CHC(ads) → C2(ads) + H(ads) on the Rh(111) surface by rev-vdW-DF2 → dTS(C-H), breaking bond 1.63 Å, ν_imag of the transition state (magnitude, slab frozen) 947 1/cm, q_ads(TS), net Bader charge -0.59 e, zero-point energy contribution to the forward activation barrier -0.15 eV
Ni2In-type Zr2Al by rev-vdW-DF2 → average volume per atom 20.3 Å³/atom
amorphous Ga-Zn-O with Ga:Zn = 1:2, Zn atom (neighbours O at 1.90, 1.97, 2.01 and 2.07 Å; nearest metal Ga at 2.74 Å; 2.32 Å from the defect) at interstitial H (charge 0; as H on metal; nearest metals Zn at 1.8 Å, Zn at 2.3 Å, Zn at 2.4 Å, Ga at 2.7 Å and Ga at 2.8 Å) by r2SCAN (remark: a learned potential made the glass; the structure isn't a minimum in HSE06; the isotropic part lacks core polarization; this form is never the stable one in HSE06) → isotropic ⁶⁷Zn hyperfine coupling constant -13.3 MHz, ⁶⁷Zn hyperfine principal value (smallest in magnitude) -11.3 MHz, ⁶⁷Zn hyperfine principal value (intermediate in magnitude) -13.6 MHz, principal value of A(⁶⁷Zn) with the largest magnitude -15.0 MHz
amorphous-phase Ga2O3, Ga atom (bonded to 4 O at 1.81 to 1.93 Å) (the higher in coupling of 2 such), defect-free, quenched sample 2 by LAK on r²SCAN geometries (remark: such values missed their lab check; a learned potential made the glass) → ⁷¹Ga quadrupole coupling constant (C_Q) 22.4 MHz
gas-phase dissociative ionization e⁻ + BBr3(OMe2) → BBr3 + Me2O⁺ + 2 e⁻ by B2GP-PLYP-D3(BJ)//ωB97X-D3(BJ) (remark: not checked against measurements) → thermochemical threshold at 0 K 10.39 eV
bare W(110), reaction HfI4 → HfI4* (between the inhibitors) at a full inhibitor layer of pyridine (bound by pyridine → C5H4N* + ½ H2; 4.7 per nm²), less one molecule per cell,, 1.48 nm² cell by r²SCAN+rVV10 (remark: not checked against measurements; the inhibitors move aside, over an unknown barrier; the top may be a constrained point on the way into the layer) → apparent barrier (transition state vs. separated reactants) -1.01 eV, activation energy Ea referenced to the adsorbed state 0.21 eV
zincblende Ge0.5Si0.5, Sn substituting for Si, ordered model, neutral by r2SCAN → distance of the tin atom from its nominal lattice position 0.00 Å
H2O2 + Ge(SiH3)2(OSiH3)2 → H2O + Ge(SiH3)(OSiH3)3 (in water), undissociated molecules at 1 mol/L in pure water, no explicit solvent by DLPNO-CCSD(T)/CBS//B3LYP-D4 plus ωB97M-V/SMD solvation (remark: checked against only a few measurements) → ΔG_rxn at 25 °C -465.0 kJ/mol
amorphous SiO2 bearing 4.1 OH groups per square nanometer, Si atom (in a molecule with no bond to the surface; bonded to N and 3 C) of intact adsorbed trimethyl(pyrrolidino)silane, coverage 0.69 per nm² by r²SCAN on r²SCAN+rVV10 geometries (remark: one small patch, and a learned potential made the glass; the surface is metastable, as it has a lower form; at best metastable, as a reacted form is lower) → Si Bader charge (ground state) 2.86 e, final-state partial charge on Si from Bader analysis, including the charge of the core hole 2.10 e, Bader electron gain ΔN of the adsorbate in response to core ionization (overestimates the transferred charge) 0.06
gaseous Co(CO)(NO)(PH3)⁺, doublet, cation of: carbonyl(nitrosyl)(phosphine)cobalt by ωB97X-D3(BJ) → zero-point energy 1.156 eV
reaction Mo(N(CH3)2)2(NH)* → Mo(N(CH3)2)2N* + H* on Mo/N-terminated β-Mo2N(001) by optB88-vdW//rev-vdW-DF2 (remark: the same calculation in rev-vdW-DF2 missed its lab check) → Ea from the adsorbed reactant 0.69 eV
pristine RuAl (110) facet, surface Ru atom (bonded to 6 Al and 4 Ru, and to Ti of the adsorbate; 0.2 Å below the adsorbate-free surface's top heavy atom) beside intact adsorbed TiCl4, coverage 1.00 per nm² by r²SCAN+rVV10 (remark: partly dissociated, with a bond stretched by over 18%; at best metastable, as a reacted form is lower) → minimum bond distance r_min(Ru–Al) 2.54 Å, largest bonded Ru–Al distance 2.63 Å, shortest Ru–Ru bond length 2.82 Å, maximum bond distance r_max(Ru–Ru) 2.94 Å, d(Ru–Ti_ads) 2.11 Å
V_O-2H complex in a-GaZnO with Ga:Zn = 5:1 by r2SCAN (remark: a learned potential made the glass; not checked against measurements) → standard deviation of the easiest single hop's barrier height over sites, for H hopping from metal to metal in charge state 0 0.29 eV, s.d. among sites of the barrier for the easiest single hop taking two metal-bound hydrogen atoms to one metal-bound hydrogen atom and an OH group (defect charge 0) 0.28 eV, standard deviation among sites of the lowest energy barrier for two metal-bonded hydrogen atoms to combine into H2 in a single hop (charge 0) 0.30 eV
non-crystalline In–Ga–Zn oxide with [In]:[Ga]:[Zn] = 1:3:2, O atom (neighbours Ga at 1.87 Å (which has 4 O), Ga at 1.87 Å (4 O), Ga at 1.88 Å (4 O)), defect-free, quenched sample 4, 1 eV broadening, energy scale calibrated to ZnO's measured peak by r²SCAN with a full core hole (remark: not checked against measurements; a learned potential made the glass) → absolute height of the 1st of 2 peaks in the oxygen K-edge absorption spectrum 1.27 Mb, σ_abs at O K-edge peak 2 of 2 1.23 Mb
gas-phase reaction SiMe3(OiPr) → SiHMe3 + Me2CO by CCSD(T)//PBE0-D3(BJ) (remark: not checked against measurements) → single-step enthalpy barrier at 298 K 296.8 kJ/mol
tetragonal Ni12P5 by rev-vdW-DF2 (remark: has imaginary modes) → maximum phonon frequency without LO-TO splitting 430 1/cm, zero-point energy 0.040 eV per atom, molar vibrational entropy at 298 K (per mole of formula units) 497.2 J/(mol K)
wurtzite AlN, interstitial Fe atom, charge +2, no free-carrier scattering, 1e20 defects/cm³, averaged over directions by r²SCAN + T-matrix and Boltzmann transport (remark: this method missed its lab check on dopants that give free carriers; the defect's scattering is probably a little low) → decrease in the lattice contribution to the thermal conductivity at room temperature 50 %, thermal resistivity increment ΔW (300 K) 2.9 m K/kW
attack of HF2⁻, accompanied by NH4⁺, that cleaves the Si–Ge bond of Si(GeH3)(OH)2-GeH3 (a molecular model of SiGe) in water, 3 further explicit waters, etchant at 1 mol/L, its parts already together, associative path by ωB97M-V/SMD//B3LYP-D4 (remark: this method missed its lab check) → relative electronic energy of the pre-reactive complex (separated reactants set to zero) -47.9 kJ/mol, electronic energy of transition state 1 (silicon–fluorine bond formation) referenced to the infinitely separated reactants -25.2 kJ/mol, electronic energy of the first intermediate (adduct) relative to the separated reactants -31.1 kJ/mol, electronic energy of the second saddle point (Si-Ge breaking) relative to the separated-reactant asymptote -20.9 kJ/mol, electronic energy of the second intermediate (bond cleaved, new group on the central atom) relative to the separated reactants -35.3 kJ/mol, E_rel of TS3 (3 H transfers, electronic energy, zero at isolated reactants) -13.7 kJ/mol
O-O bond scission in adsorbed O2 to give 2 O* on Pt(111) by harmonic transition-state theory on optB88-vdW//rev-vdW-DF2 (remark: the same calculation in rev-vdW-DF2 missed its lab check on barriers) → 200 °C forward rate constant, log10(k/s⁻¹) 9.9, 300 °C forward rate constant, log10(k/s⁻¹) 10.5, 400 °C forward rate constant, log10(k/s⁻¹) 10.9, log10 of the reverse reaction rate per site in s⁻¹ at unit coverages and 300 °C -5.2, log10 of the probability of reaction per surface impingement from the gas at 300 °C -0.1
beta-Si3N4, Sn substituting for Si, net spin 0 μB at charge 0 and 1 μB at charge -1 by r2SCAN (remark: one charge is never the lowest (negative U); the carrier changes its orbital on the way; such barriers missed their lab check, and real ones can be far lower) → Eb,p (classical, CC diagram, q = -1 before capture) 2.02 eV
a CuInP2S6-type monolayer of CuInP2S6, at +2% biaxial strain, relaxed from a polar start, dipole pointing up by r2SCAN (remark: not checked against measurements) → VB edge position relative to E_vac on the upper side -6.098 eV, E_CBM − E_vac (top side) -4.258 eV
gas-phase dissociative ionization e⁻ + IrCp(CNMe) → IrCp + CNMe⁺ + 2 e⁻, CNMe: methyl isocyanide by ωB97M-V//ωB97X-D3(BJ) (remark: not checked against measurements; a ground state's spin is unsure) → thermochemical threshold at 0 K 14.22 eV
Ir adatom on H-precovered Ir(211) (5.5 H/nm²), 1.09 nm² cell by optB88-vdW//rev-vdW-DF2 (remark: the same calculation in rev-vdW-DF2 missed its lab check on clean surfaces) → formation energy, Ir(s) reference 1.02 eV, change in adsorbate binding energy from the clean surface (positive = weakened, negative = strengthened) 0.53 eV
Cu2Sb in P4/nmm, averaged over orientations, single crystal with fully diffuse surfaces by RPBE + a Boltzmann size-effect model (remark: not checked against measurements; its bulk resistivity comes from a calculation that missed its lab check) → resistivity at 295 K for a film thickness of 5 nm 23.2 μΩ·cm, resistivity at 295 K for a film thickness of 10 nm 17.8 μΩ·cm, resistivity at 295 K for a film thickness of 20 nm 14.9 μΩ·cm, resistivity at 295 K for a film thickness of 50 nm 13.2 μΩ·cm
bare Ru(0001) slab, reaction Ru(PhEt)(Et-chd) → Ru(PhEt)* + Et-chd* (Ru(PhEt)(Et-chd) = (1-ethyl-1,4-cyclohexadiene)(ethylbenzene)ruthenium) at a full inhibitor layer of butanethiol (bound by BuSH → C4H9S* + ½ H2; 5.7 per nm²), 1.57 nm² cell by rev-vdW-DF2//r²SCAN+rVV10 (remark: not checked against measurements; a surface atom is drawn up, over an unknown barrier; from a constrained structure, not a true saddle; its electronic state is in doubt) → apparent barrier (transition state vs. separated reactants) 7.40 eV, activation energy Ea referenced to the adsorbed state 7.91 eV, shift of the transition-state energy by the inhibitor, inhibited less uninhibited surface, each at its best site 9.07 eV
4H-SiC, Zn substituting for Si, in its lowest form at each charge by HSE06 (remark: the spin is unsure; not checked against measurements) → ε(0/1−) − Ev 0.82 eV, shift per unit pressure of the (0/-1) defect level measured from the valence band edge, ET − EV 2 meV/GPa, d[EC − ε(0/-1)]/dP 0 meV/GPa
the gas-phase reaction W(CO)5(NCMe) → W(CO)5 + MeCN, NCMe: acetonitrile by a collision-limit estimate on CCSD(T)//PBE0-D3(BJ) (remark: not checked against measurements) → log10 of the upper-bound first-order rate constant (s⁻¹) in the high-pressure limit at 200 °C 2.3, log10 of the upper-bound first-order rate constant (s⁻¹) in the high-pressure limit at 300 °C 5.1, log10 of the upper-bound first-order rate constant (s⁻¹) in the high-pressure limit at 400 °C 7.1
Si:ZrO2 in the antipolar Pbca phase, 6.25 cation% Si, clamped to the polar phase's (001) plane at -2% biaxial strain, in its own lowest orientation, one quasi-random Zr30Si2O64 cell by r²SCAN+rVV10 → Bader charge of Si (average) 3.28 e, Bader charge of Zr (average) 2.69 e, Bader charge of O (average) -1.36 e
amorphous In-Ga-Zn oxide (In:Ga:Zn = 1:1:2), In atom (with a share of the trapped electrons; neighbours O at 2.07, 2.10 and 2.30 Å; nearest metal In at 2.78 Å; 3.05 Å from the defect) at an O vacancy holding one H (charge -1; as H on metal; the missing O was bonded to 3 In and 1 Zn; nearest metals Zn at 1.9 Å, In at 2.2 Å, In at 2.6 Å, In at 3.1 Å and Zn at 3.7 Å) by LAK on r²SCAN geometries (remark: such values missed their lab check, which had only other elements; a learned potential made the glass; metals trap two of the electrons, and in HSE06 such forms are almost never as stable as charge +1; includes a lasting rearrangement of the glass) → C_Q(¹¹⁵In) -472 MHz, EFG asymmetry parameter η 0.69
the reaction CH3C(O)CHC(CH2)O* → CH2C(O)CHC(CH2)O* + H* on Si-terminated PtSi(011) (axes b < a < c) by harmonic transition-state theory on optB88-vdW//rev-vdW-DF2 (remark: the same calculation in rev-vdW-DF2 missed its lab check on barriers; the barrier may be too low, as DFT didn't follow the whole path) → 200 °C forward rate constant, log10(k/s⁻¹) 6.1, 300 °C forward rate constant, log10(k/s⁻¹) 7.2, 400 °C forward rate constant, log10(k/s⁻¹) 7.9, log10 of the reverse reaction rate per site in s⁻¹ at unit coverages and 300 °C 4.6
[WO(OH)5]²⁻ in aqueous solution, octahedral, doublet by B3LYP-D4/C-PCM with no outer waters → maximum harmonic frequency ω_max 3817 1/cm
the reaction HCN* → CN* + H* on Co/Si-terminated CoSi(100) by r²SCAN+rVV10//rev-vdW-DF2 (remark: the same calculation in rev-vdW-DF2 missed its lab check; the slab's lower magnetic state isn't used) → Ea from the adsorbed reactant 0.61 eV, TS energy vs. gas-phase reactant -0.87 eV